First-principles data

1. alpha-quartz SiO2 [P3221], As on Si's site next to interstitial O, charge 0, spin 1/2, about C1 symmetry, nucleus: O with 1 Si at 1.61 Å and 1 As at 1.75 Å, 2.4 Å from the atom with the most spin: DD-PBE0 on HSE06 geometries a_iso(¹⁷O) -5.90 MHz, ¹⁷O anisotropic HFCC A_aniso (A∥ = A_iso + 2A_aniso) -5.56 MHz, ¹⁷O quadrupole coupling constant -7.80 MHz, Voronoi spin population of the atom 0.023 electrons
2. m-HfO2, As dopant on a Hf site, charge 0, spin 1/2, about C1 symmetry, nucleus: O with 3 Hf at 2.12 to 2.19 Å, 2.46 Å from the atom with the most spin: DD-PBE0 on HSE06 geometries (remark: this charge is never the stable one) a_iso(¹⁷O) -59.3 MHz, ¹⁷O anisotropic HFCC A_aniso (A∥ = A_iso + 2A_aniso) -20.9 MHz, ¹⁷O quadrupole coupling constant -1.83 MHz, Voronoi spin population of the atom 0.132 electrons